Computed values

crystal  case  method  remark  result
low-density amorphous InGaZnO4 (5.53 g/cm³)  O atom (bonded to 1 Ga and 2 Zn; 3.21 Å from the defect) at an O vacancy holding one H (charge -1; as H on metal; the missing O was bonded to 2 In and 1 Ga; nearest metals In at 1.9 Å, Ga at 1.9 Å, In at 2.1 Å, Zn at 3.9 Å and Zn at 3.9 Å)  HSE06 on r2SCAN geometries  such values missed their lab check; a learned potential made the glass; metals trap two of the electrons, and in HSE06 such forms are almost never as stable as charge +1  nuclear quadrupole coupling constant C_Q of ¹⁷O -4.78 MHz
amorphous SiO2 with 4.1 Si-CH3 groups/nm²  O atom (in CO2; bonded to C, and to Si of the surface) of reacted CO2 (turned into C2H3O2 (with CH3 from the slab, on Si)), surface coverage 0.69 nm⁻²  PBEsol ΔSCF on r2SCAN+rVV10 geometries  not checked against measurements; one small patch, and a learned potential made the glass; other products may be lower  O 1s XPS chemical shift referenced to the O atom bonded to C in the free CO2 molecule -3.53 eV
isolated HfO2(010) slab of 5 cation layers cleaved from the bulk polar orthorhombic Pmn21 phase  indices in the a, b, c = 3.4, 5.1, 3.8 Å setting, adsorbate-free  r2SCAN+rVV10  not checked against measurements  layer-resolved ECoN, cation layer 1 from the higher-E_vac surface 5.1; layer-resolved ECoN, cation layer 2 from the higher-E_vac surface 6.2; layer-resolved ECoN, cation layer 3 from the higher-E_vac surface 6.4; layer-resolved ECoN, cation layer 4 from the higher-E_vac surface 6.4; layer-resolved ECoN, cation layer 5 from the higher-E_vac surface 4.7
adsorbed Mo monomer on Ru(0001) with a complete H adlayer occupying the threefold fcc sites  -  RPBE  the same calculation in r2SCAN+rVV10 missed its lab check on barriers; the adatom is metastable, as it's lower once it enters or rearranges the surface; it may sink or react before it hops  hopping barrier along the easiest diffusion direction 0.671 eV
uncovered (110) face of molybdenum  C atom (in C2H5Zn; bonded to 3 H and C) of the adsorbed product of the step ZnEt2 → ZnEt* + Et*, surface coverage 0.89 nm⁻²  r2SCAN+rVV10  the product may have lower forms  minimum C–H bond length 1.09 Å; longest C-H bond distance 1.10 Å; d_C-C 1.53 Å; z − z(top heavy atom of the adsorbate-free surface) 4.1 Å
N occupying the oxygen site in amorphous 4:2:3 In-Ga-Zn oxide  O site, bond lengths before defect formation: 1.83 Å to Ga, 2.03 Å to Zn, 2.18 Å to In, ε_F at CBM, vs. ½N2 and ½O2  HISS  a learned potential made the glass; not checked against measurements, and a related check on crystals missed; a single hole may be bound too weakly; one site in one model  defect formation energy, q = 0 4.46 eV
alpha-Al2O3  Os at the Al position, μ_tot(q = +3) = 2 μB, μ_tot(q = +2) = 3 μB  DD-r2SCAN + one-dimensional multiphonon theory with HSE06 coupling  the repulsion is overstated; such values missed their lab check badly, and real capture can be far faster  direct MPE hole capture cross section at 300 K (initial charge +2) 5.7e-21 cm²
adsorbed CH3CH(CH3)NCHCHNH on Ni/Si-terminated NiSi(111)  -  detailed balance with unit sticking on rev-vdW-DF2  this method missed its lab check on binding energies; the surface itself rearranges  log10 of the desorption rate constant in s⁻¹ at 200 °C -17.5; log10 of the desorption rate constant in s⁻¹ at 300 °C -10.9; log10 of the desorption rate constant in s⁻¹ at 400 °C -6.3
exit-channel complex of the gas-phase MoI4 + AlH(CH3)2 → MoHI3 + Al(CH3)2I ligand exchange  on the triplet surface  PBE0-D3(BJ)//ωB97X-D3(BJ)  not checked against measurements  enthalpy change from the free reactants at 298 K -117.0 kJ/mol
non-crystalline Si3N4 with 4.3 surface NH2 and 4.3 surface NH per square nanometer  bis(cyclopentadienyl)dimethylhafnium adsorbed on a full inhibitor layer of acetylacetone (enol) (bound by Hacac + NH2* → C5H7O2* + NH3; 3.4 per nm²), supercell area 1.16 nm², p_gas = 10 Pa  transition-state theory on rev-vdW-DF2//r2SCAN+rVV10  not checked against measurements; one patch of a glass that a learned potential made; the slab has a lower form; with estimated vibrations  log₁₀ of the equilibrium fractional surface coverage of the undissociated molecule at 250 °C, reactions excluded -8.4